ωB97M-V/SMD//B3LYP-D4 with no outer waters predicts that the aqueous [Hg(C$_5$H$_7$O$_2$)(H$_2$O)$_3$]⁺ ion (roughly seesaw, singlet, ligand bound by 1 C; ligand, in any protonation state: acetylacetonate) has a ligand C–Hg Wiberg bond order of 0.57, a min. Hg–O(aqua) Wiberg bond order (WBO) of 0.04 and a max. WBI(Hg–OH2) of 0.18.